Task: estimate the DFT (PBEsol) result for the band of the rock of CH3 bonded to N (mixed with the antisymmetric N-C stretch of CH3 bonded to N; the 3rd highest in wavenumber of 3 such; 6 modes per cell) at the reacting site after the step Ti(NMe2)4 → Ti(NMe2)3* + NMe2* on Ru(0001) with no preadsorbed species (A_cell = 1.0 nm²) (remark: such values missed their lab check in r2SCAN+rVV10; the product may have lower forms).
Answer: harmonic band position averaged over modes with intensities as weights 1026 cm^-1

Q: What does rev-vdW-DF2 give for the band of the bend of CH bonded to two C and Ru (mixed with the C-C stretch of CH bonded to two C and Ru; the highest in wavenumber of 4 such; 2 modes per cell) at the reacting site before the step O-H* + O-Ru(C5H5)* → (O)2Ru* + CpH (earlier: RuCp2 binds at O-H and loses Cp as CpH) on amorphous SiO2 with 4.1 OH per nm² (1.5 nm² cell) (remark: such values missed their lab check in r2SCAN+rVV10; one small patch, and a learned potential made the glass)?
A: The harmonic band position averaged over modes with intensities as weights is 1383 cm^-1.

Q: What does r2SCAN+rVV10 give for a gain peak (mostly the antisymmetric C-H stretch of CH3 bonded to C) in the infrared difference spectrum (after less before, reacting groups only, field normal to the surface, 20 cm-1 line width) of the step ZnEt2 → ZnEt* + Et* on Mo(110) with no preadsorbed species (A_cell = 1.1 nm²) (remark: such values missed their lab check in r2SCAN+rVV10; the product may have lower forms)?
A: The ω_harm is 3016 cm^-1.

Task: estimate the r2SCAN+rVV10 result for a loss peak (mostly the rock of CH3 bonded to N) in the infrared difference spectrum (after less before, reacting groups only, field normal to the surface, 20 cm-1 line width) of the step N-Hf(NH2)(NMe2)2* + NH3 → N-Hf(NH2)2(NMe2)* + HNMe2 (earlier: Hf(NMe2)4 binds at N-H and loses NMe2 as HNMe2, then NH3 replaces the grafted group's NMe2 with NH2, releasing HNMe2) on β-Si3N4(0001) surface terminated with 6.0 NH2 and 6.0 NH per nm² (A_cell = 1.5 nm²) (remark: such values missed their lab check in r2SCAN+rVV10; the product may have lower forms).
Answer: ω_harm 1269 cm^-1

Task: estimate the rev-vdW-DF2 result for the band of the torsion of OH bonded to Hf (one mode per cell) at the reacting site before the step O-H* + MoO2Cl2 → O-MoO2Cl* + HCl on amorphous HfO2 with 6.7 OH/nm² (A_cell = 1.2 nm²) (remark: such values missed their lab check in r2SCAN+rVV10; one small patch, and a learned potential made the glass).
Answer: ω_harm 670 cm^-1

Q: What does DFT (r2SCAN) give for Be replacing Ga paired with an As-site vacancy in CuAu-I ordered InGaAs2 in P-4m2, No. 115 (In and Ga in alternate (001) planes (the real alloy is mostly random), charge 0, Cs symmetry, local vibrational mode: the 2nd highest of 3)?
A: The harmonic vibrational wavenumber is 520 cm^-1 and the harmonic mode frequency ω (64-site supercell, Brillouin zone sampled at one point) is 522 cm^-1.

Task: estimate the rev-vdW-DF2 result for the band of the symmetric Sn-H stretch of SnH2 bonded to Ge (one mode per cell) at the reacting site after the step SnH4(g) → SnH3* + H* (at neighbouring atoms of two dimers in one row (bare Si and bare Ge)) on clean 2×1-reconstructed Si(001) surface (A_cell = 2.4 nm²) (remark: the product may have lower forms).
Answer: ω_harm 1779 cm^-1

Q: What does r2SCAN+rVV10 give for the band of the symmetric Ge-B stretch of BH2 bonded to two Ge (one mode per cell) at the reacting site after the step B2H6(g) → BH3* + BH3(g) (at the two atoms of one dimer (bare Ge and bare Ge)) on Ge (001) (2×1 phase, H-capped elsewhere) (A_cell = 2.6 nm²) (remark: the product may have lower forms)?
A: The ω_harm is 464 cm^-1 and the harmonic wavenumber after deuteration (H → D) is 438 cm^-1.

Task: estimate the PBEsol at r2SCAN's lattice result for C replacing O paired with Sr replacing Hf in hafnium zirconate (HfZrO4) in Pc, No. 7 (polar orthorhombic phase, Hf and Zr in alternate (001) planes, charge 0, at a 3-fold site of O, C1 symmetry, local vibrational mode: the only one) (remark: its lab check passed, but had no case like this; the structure may be metastable in r2SCAN).
Answer: harmonic vibrational wavenumber 941 cm^-1

Task: estimate the r2SCAN+rVV10 result for the band of the O-H stretch of hydrogen-bonded OH bonded to two Zn (one mode per cell) at the reacting site after the step O-H* + O-ZnEt* → (O)2Zn* + C2H6 (earlier: ZnEt2 binds at O-H and loses Et as C2H6) on amorphous InGaZnO4 with 6.9 OH/nm² (A_cell = 1.2 nm²) (remark: such values missed their lab check in r2SCAN+rVV10; one small patch, and a learned potential made the glass; the product may have lower forms).
Answer: ω_harm 3663 cm^-1 and harmonic wavenumber after deuteration (H → D) 2667 cm^-1

Q: What does HSE06 at r2SCAN's lattice give for Al on La's site next to N on O's site in hexagonal La2O3 in P-3m1 (charge -1, at a 4-fold site of O, C1 but nearly Cs symmetry, local vibrational mode: the 2nd highest of 4, mainly a stretch of O-Al) (remark: its lab check passed, but had no case like this)?
A: The harmonic vibrational wavenumber is 630 cm^-1.

Q: What does rev-vdW-DF2 give for the band of the Si-B stretch of BH2 bonded to Si (one mode per cell) at the reacting site after the step BH3(g) → BH2* + H* (at the two atoms of one dimer (bare Si and bare Si)) on clean Si0.25Ge0.75(001) (2 × 1) (A_cell = 2.5 nm²) (remark: the product may have lower forms)?
A: The ω_harm is 680 cm^-1.

Task: estimate the RPBE at r2SCAN's lattice result for Hf on Al's site next to interstitial H in θ-Al2O3 in C2/m (charge -2, Cs symmetry, local vibrational mode: the 3rd highest of 3).
Answer: harmonic mode frequency ω (100-site supercell, Brillouin zone sampled at one point) 1275 cm^-1

Task: estimate the DFT (PBEsol) result for the band of the Co-S stretch of S bonded to C and three Co (mixed with the motion of the slab's own bonds; the lower in wavenumber of 2 such; one mode per cell) at the reacting site after the step EtSH → SEt* + H* (EtSH dissociates at a bond to H) on Co(0001) with no preadsorbed species (A_cell = 0.8 nm²) (remark: such values missed their lab check in r2SCAN+rVV10; the product may have lower forms).
Answer: ω_harm 343 cm^-1

Q: What does DFT (r2SCAN) give for Mg replacing Ga paired with an interstitial Be atom in gallium mononitride (GaN) (charge +1, Cs symmetry, local vibrational mode: the 7th highest of 8, mostly of atoms other than the defect's Be, in a phonon gap) (remark: its lab check passed, but had no case like this)?
A: The harmonic vibrational wavenumber is 369 cm^-1 and the harmonic wavenumber (²⁶Mg in place of ²⁴Mg at a Mg 2.26 Å from the defect's Be) is 365 cm-1.

Task: estimate the RPBE at r2SCAN's lattice result for Mg replacing Ga paired with N replacing As in gallium monoarsenide (GaAs) (charge -1, C3v symmetry, local vibrational mode: the 3rd highest of 3).
Answer: harmonic mode frequency ω (64-site supercell, Brillouin zone sampled at one point) 313 cm^-1